Computed values

Compound	Space group	Case	Method	Remark	Result
C2H5 adsorbed on Mo(110) precovered with 2.3 acac per nm²	-	1.75 nm² cell, acac: acetylacetonate	RPBE//rev-vdW-DF2	the same calculation in rev-vdW-DF2 missed its lab check on clean surfaces; the layer has a lower arrangement that the search missed; the clean surface's cell may differ in width	change in adsorption energy from the clean surface (positive if weaker) 0.63 eV
Ta2N	P-31m, no. 162	sulfur interstitial, host N forced off its site and replaced there by S, exposed to 1 bar H2S + 1 bar H2, compound formation suppressed	r2SCAN	not checked against measurements; the lowest interstitial has a host atom off its site, which may take a high barrier to reach; in the undisturbed crystal it would dissolve less, bind to vacancies more strongly and perhaps move faster	log10 of the solubility in S atoms per host atom (100 °C) -43.2; log10 of the solubility in S atoms per host atom (400 °C) -25.4; log10 of the solubility in S atoms per host atom (800 °C) -17.0
the product complex of the gas-phase silylation MoCp2Cl2 + SiH4 → Mo(SiH3)CpCl2 + CpH	-	singlet	ωB97X-D3(BJ)	-	H-C distance (bond that the reaction forms) 1.10 Å; H-C Mayer bond order (bond that the reaction forms) 0.93
zinc-blende GaAs	-	complex of a substitutional boron impurity at the gallium site and a vacancy on the arsenic sublattice, charge +3, atom: As with 1 B at 2.05 Å and 3 Ga at 2.52 to 2.53 Å, 2.1 Å from the defect	PBEsol ΔSCF on r2SCAN geometries	such values missed their lab check; one k-point can split like atoms by about 0.3 eV	core-level As 3d binding-energy shift (relative to the perfect crystal) 0.85 eV
In2O3 with an amorphous structure	-	In atom (bonded to 6 O; 2.62 Å from the defect) at an O vacancy with one H 2.1 Å away (charge -1; as H on metal; the missing O was bonded to 3 In; the metals nearest to the vacant site are In at 1.6 Å, In at 1.8 Å, In at 2.1 Å, In at 3.6 Å and In at 3.8 Å)	r2SCAN	not checked against measurements; a learned potential made the glass; it may ionize in a larger cell; metals trap two of the electrons, and in HSE06 such forms are almost never as stable as charge +1; without the cell's charged background, about 0.2 eV higher per unit of positive charge; with the core hole its sign may differ	initial-state In 1s binding-energy shift (relative to its element's mean in the defect-free film) 0.15 eV; initial-state In 1s binding-energy shift (relative to the same atom without the defect) 0.19 eV
cleavage of the SiF2-Si backbond by F⁻ in water on an edge of the H-capped Si10 cage model of Si(100)	-	explicit solvation by 3 further H2O, 1 mol dm⁻³ etchant, by an associative mechanism	ωB97M-V/C-PCM//B3LYP-D4	this method missed its lab check; the change with temperature is unreliable	log10 of the Eyring rate per bond in s⁻¹ (80 °C, 1 mol/L of etchant) 6.1
Ni2Si	Pnma, no. 62	structure type Co2Si, b < a < c, shear plane (010), shear direction [100], all other σ_ij = 0	PBEsol	the same calculation in r2SCAN missed its lab check	ideal shear strength (first peak of the true stress) 6.45 GPa
OH-terminated α-cristobalite SiO2(101) with 4.9 single Si-OH groups per nm²	-	band of the Ge-O stretch of OH bonded to Ge (mixed with the Ge-O stretch of O bonded to Ge and Hf; the higher in wavenumber of 2 such; one mode per cell) at the reacting site after the step Ge-O-H* + Hf(NMe2)4 → Ge-O-Hf(NMe2)3* + HNMe2 (earlier: GeCl4 binds at O-H and loses Cl as HCl, then H2O replaces the grafted group's Cl with OH, releasing HCl (three times)), 1.6 nm² supercell	rev-vdW-DF2	not checked against measurements; the product may have lower forms	infrared intensity (per cell, field normal to the surface) 30 km/mol
clean (110) surface of AlAs	-	band of the skeletal bend at C bonded to As and three C (mixed with the rock of CH3 bonded to C; the lower in wavenumber of 2 such; 2 modes per cell) at the reacting site after the step AsH2C(CH3)3(g) → AsHC(CH3)3* + H* (at two bonded surface atoms (bare Al and bare As)), 1.4 nm² supercell	r2SCAN+rVV10	the product may have lower forms	harmonic wavenumber (intensity-weighted mean) 389 cm-1; harmonic wavenumber with D in place of H 325 cm-1
layered hexagonal (held flat) Al0.67Sc0.33N with As on 8.33% of the anion sites	-	zero stress, one Al32Sc16N44As4 special quasirandom structure (SQS)	r2SCAN	not checked against measurements	energy relative to the wurtzite phase 217.3 meV per formula unit
α-TeO2	P4_12_12, no. 92	substitutional rhodium impurity at the tellurium site	r2SCAN	the spin is unsure	unpaired electrons (charge -5) 0.0; local moment on the Rh atom (charge +4, in its PAW sphere) 1.15 μB; local moment on the Rh atom (charge +3, in its PAW sphere) 0.94 μB; local moment on the Rh atom (charge +1, in its PAW sphere) 0.91 μB; local moment on the Rh atom (charge -2, in its PAW sphere) 0.80 μB
the aqueous cleavage of the Si-Si bond of SiF3-Si(SiH3)(GeH3)2 (a cluster model of SiGe) by OH⁻	-	3 further explicit waters, etchant at 1 mol/L, associative path	ωB97M-V/C-PCM//B3LYP-D4	this method missed its lab check; in ωB97M-V/SMD it lies below a neighboring minimum, so is no barrier from that side	Gibbs energy of the third transition state relative to the separated reactants (H transfer, 25 °C) -48.7 kJ/mol
polar orthorhombic (Pca21) ZrO2 with uncompensated vacancies on 3.12% of the O sites	-	(001) film at +2% biaxial strain, Zr32O62 cell, uniform polarization reversal with oxygen crossing the cation planes, through Pbcm	r2SCAN+rVV10	this method missed its lab check; real films switch at far lower fields	intrinsic coercive field from the path's steepest slope (forward) 11.3 MV/cm; intrinsic coercive field from the path's steepest slope (backward) 11.2 MV/cm
clean (10-10)-oriented AlN surface	-	N atom (bonded to 2 C and Si, and to Al of the surface) of intact adsorbed SiH3(NiPr2), at a coverage of 1.08/nm²	HSE06 ΔSCF on r2SCAN+rVV10 geometries	not checked against measurements; at best metastable, as a reacted form is lower	core-level N 1s binding-energy shift (relative to N bonded to 2 C and Si in gaseous SiH3(NiPr2)) 1.23 eV
gas-phase electron-impact dissociative ionization e + ZrCl3(NiPr2) → ZrCl3⁺ + NiPr2 + 2e	-	-	ωB97M-V//ωB97X-D3(BJ)	not checked against measurements	thermochemical threshold energy at 0 K 11.83 eV
Si–O bond cleavage in Si(OH)3-OSiH3 (a cluster model of SiO2) by OH⁻ in aqueous solution	-	explicit solvation by 6 further H2O, 1 mol dm⁻³ etchant, by an associative mechanism	ωB97M-V/SMD//B3LYP-D4	this method missed its lab check; the change with temperature is unreliable	Gibbs energy barrier at 80 °C (largest rise from the reactants or any minimum reached first) 57.3 kJ/mol; log10 of the Eyring rate per bond in s⁻¹ (80 °C, 1 mol/L of etchant) 4.4